With r2SCAN+rVV10, we obtain for the band of the antisymmetric Mo-Cl stretch of Cl bonded to Mo (mixed with the skeletal bend at Mo bonded to four Cl and N; one mode per cell) at the reacting site before the step N-MoCl4* + NH3 → N-MoCl3(NH2)* + HCl (earlier: MoCl5 binds at N-H and loses Cl as HCl; one surface proton had also moved) on β-Si3N4(0001) (NH2: 6.0 nm⁻², NH: 6.0 nm⁻²) (1.5 nm² cell) a mean length of the stretching bonds of 2.345 Å and a Cartesian force constant between the bond's two atoms (along the bond) of 9.5 eV/Å².
Calculations on an N atom (in C9H24HfN3; bonded to 2 C and Hf; one of 3 alike) of the adsorbed product of the step Si-H* + Hf(NEtMe)4 → Si-Hf(NEtMe)3* + HNEtMe on Si(100)-(2×1), with one H on each dimer atom (coverage 0.85 per nm²) with HSE06 ΔSCF on r2SCAN+rVV10 geometries (remark: not checked against measurements; the product may have lower forms) yield a core-level N 1s binding-energy shift (relative to N bonded to 2 C and Hf in gaseous Hf(NEtMe)4) of -0.05 eV.
With r2SCAN+rVV10, we obtain for a top Ni atom (originally bonded to 5 Cl) carrying 1 dmpe (dmpe = 1,2-bis(dimethylphosphino)ethane) on (10-14) NiCl2 (1.44 nm² cell) a Bader charge of the Ni atom of 1.00 e, a total Bader charge of the ligands of 0.49 e, an outward displacement of the Ni atom of 0.29 Å, a length of the Ni atom's shortest bond to the surface of 2.36 Å and a number of the Ni atom's remaining bonds to the surface of 5.
Calculations on the electron-induced dipolar dissociation of gaseous SiF2ClI into Cl⁻ and SiF2I⁺ with r2SCAN-D4//ωB97X-D3(BJ) (remark: not checked against measurements) yield a thermochemical threshold energy at 0 K of 9.35 eV.